DFT results

| formula | symmetry | case | theory | result |
|---|---|---|---|---|
| magnesium thallium phosphide MgTl2P2 | P6_3/mmc | - | r2SCAN | C33 108.9 GPa; C44 14.76 GPa; Poisson's ratio (Hill) 0.299; isotropic aggregate VP 3.488 km/s; transverse sound velocity vt of the polycrystalline aggregate 1.867 km/s; Debye temperature from elastic constants 214.8 K |
| scandium titanium nitride ScTi2N3 | P-3m1 | - | PBEsol | C33 503.6 GPa; C44 206.4 GPa; Poisson's ratio (Hill) 0.214; isotropic aggregate VP 10.08 km/s; transverse sound velocity vt of the polycrystalline aggregate 6.082 km/s; Debye temperature from elastic constants 935.2 K |
| Cs5AgO2Te | P4/mmm | - | GAM | C33 23.63 GPa; C44 4.84 GPa; Poisson's ratio (Hill) 0.328; isotropic aggregate VP 2.411 km/s; transverse sound velocity vt of the polycrystalline aggregate 1.220 km/s; Debye temperature from elastic constants 116.4 K |
| Co2PtPdSi2 | P-4m2 | - | PBEsol | C33 350.4 GPa; C44 57.23 GPa; Poisson's ratio (Hill) 0.342; isotropic aggregate VP 5.583 km/s; transverse sound velocity vt of the polycrystalline aggregate 2.738 km/s; Debye temperature from elastic constants 384.9 K |
| lithium magnesium aluminum selenide LiMg2AlSe4 | I-4 | - | PBEsol | C33 56.54 GPa; C44 22.04 GPa; Poisson's ratio (Hill) 0.335; isotropic aggregate VP 4.400 km/s; transverse sound velocity vt of the polycrystalline aggregate 2.191 km/s; Debye temperature from elastic constants 252.4 K |
| scandium indium telluride Sc2InTe | P6_3/mmc | - | r2SCAN | C33 101.8 GPa; C44 55.79 GPa; Poisson's ratio (Hill) 0.287; isotropic aggregate VP 4.368 km/s; transverse sound velocity vt of the polycrystalline aggregate 2.386 km/s; Debye temperature from elastic constants 268.7 K |
| lutetium copper oxide LuCuO2 | R-3m | - | PBEsol | C33 319.0 GPa; C44 13.88 GPa; Poisson's ratio (Hill) 0.373 |
| InB2NSb2 | P3m1 | on the lattice of GaB2NSb2 | HSE06 | C33 321.4 GPa; C44 47.98 GPa; Poisson's ratio (Hill) 0.296; isotropic aggregate VP 6.011 km/s; transverse sound velocity vt of the polycrystalline aggregate 3.234 km/s; Debye temperature from elastic constants 426.4 K |